Calculated properties

When hexagonal Pd₂Ge [No. 189] is calculated with GGA-PBEsol, the K0 is 175 GPa.
We ran PET-MAD-S 1.6+D3(BJ) (machine-learned potential) on LuClBr2 [C2/m] and found that its K0 is 11 GPa.
When indium monoxide [No. 139] is calculated with r²SCAN, the K0 is 96 GPa.
We ran PET-MAD-S 1.6+D3(BJ) (machine-learned potential) on the rubidium gallium bismuth hydride RbGaBiH [No. 156] and found that its K0 is 26 GPa.
We ran SevenNet-l3i5+D3(BJ) (machine-learned potential) on ordered In₀.₂₅Ga₀.₇₅Te₀.₅Se₀.₅ [No. 8] and found that its K0 is 26 GPa.
When Mg4Hf4SbAs3 [Amm2] is calculated with PET-OMat-S (machine-learned potential), the K0 is 69 GPa.
We ran EAM (force field) on Ni₅Co₅Cu intermetallic [No. 8] and found that its K0 is 176 GPa.
We ran PET-OMAD-S (machine-learned potential) on AlIn₅As₄Sb₂ [No. 6] and found that its K0 is 50 GPa.
When Hf₂TiRu₄Al intermetallic [No. 47] is calculated with GGA-PBEsol, the K0 is 220 GPa.
When InB₂P₂As [No. 156] is calculated with PET-OMAD-S (machine-learned potential), the K0 is 99 GPa.
We ran EAM (force field) on Au3Ag2 [I4/mmm] and found that its K0 is 139 GPa.
We ran PET-OMat-S+D3(BJ) (machine-learned potential) on ordered ZrBr₀.₅Cl₁.₅I₂ [No. 1] and found that its K0 is 10 GPa.
We ran GGA-PBEsol on inverse perovskite PbBa₃O and found that its K0 is 39 GPa.
We ran SevenNet-l3i5+D3(BJ) (machine-learned potential) on CsRb3Pd2Se4 [Cm] and found that its K0 is 29 GPa.
We ran r²SCAN on the lutetium scandium tantalum oxide LuScTa₂O₈ [No. 3] and found that its K0 is 171 GPa.
When SrNiAl2 [Cmcm] is calculated with GGA-PBEsol, the K0 is 59 GPa.